Calculated properties

At the HSE06 level, Mg3V2O5 in C2/m, monoclinic shows a maximum magnetic moment on an individual atom of 2.18 μB, a saturation magnetization of 0.00 T and an E(lowest non-FM order) − E(FM) of -222 meV per magnetic atom.